Simulation summary

O-site Cl neighboring O-site Cl in alpha-Al2O3 [R-3c] (charge +1, spin 1/2, about C1 symmetry, nucleus: Al with 6 O at 1.93 to 2.01 Å, 2.63 Å from the atom with the most spin) was studied in PBEsol on HSE06 geometries (remark: this charge is never the stable one), where its aluminum-27 nuclear quadrupole coupling eQV_zz/h equals -3.20 MHz and its Voronoi spin population of the atom equals 0.137 electrons.
Within DD-PBE0 on HSE06 geometries, Al-site B neighboring Al-site Ge in 2H-AlN (charge 0, spin 1/2, about C1 symmetry, nucleus: Al with 4 N at 1.85 to 1.90 Å, 3.24 Å from the atom with the most spin) (remark: this charge is never the stable one) is found to have an aluminum-27 nuclear quadrupole coupling eQV_zz/h of 2.11 MHz and a Voronoi spin population of the atom of 0.020 electrons.
Within PBEsol on HSE06 geometries, Ga-site Al neighboring Ga-site Fe in wurtzite GaN [P63mc] (charge 0, spin 5/2, about C1 symmetry, nucleus: Al with 4 N at 1.89 to 1.91 Å, part of the defect, 3.18 Å from the atom with the most spin) is found to have an aluminum-27 nuclear quadrupole coupling eQV_zz/h of 0.74 MHz and a Voronoi spin population of the atom of 0.015 electrons.
Al on Hf's site next to W on Hf's site in monoclinic HfO2 [P21/c] (charge -1, spin 1, about C1 symmetry, nucleus: Al with 6 O at 1.85 to 2.12 Å, part of the defect, 3.35 Å from the atom with the most spin) was studied in HSE06 hybrid DFT (remark: the sign means little, as η is near 1), where its aluminum-27 nuclear quadrupole coupling eQV_zz/h equals 2.52 MHz and its quadrupolar asymmetry parameter η_Q equals 0.95.
Within r²SCAN on HSE06 geometries, La-site Al neighboring a vacancy on the O sublattice in hexagonal La2O3 [P-3m1] (charge +1, spin 1/2, on the O site with 6 La at a mean 2.73 Å, about Cs symmetry, nucleus: Al with 4 O at 1.80 to 1.81 Å, part of the defect, 6.01 Å from the atom with the most spin) is found to have an aluminum-27 nuclear quadrupole coupling eQV_zz/h of 7.88 MHz and a Voronoi spin population of the atom of 0.005 electrons.
Within DD-PBE0 on HSE06 geometries, B-site Al neighboring a vacancy on the N sublattice in h-BN [P63/mmc] (at the measured lattice, charge 0, spin 1/2, about C2 symmetry, nucleus: Al with 2 N at 1.79 Å, part of the defect, 2.19 Å from the atom with the most spin) is found to have an aluminum-27 nuclear quadrupole coupling eQV_zz/h of 33.9 MHz and a Voronoi spin population of the atom of 0.121 electrons.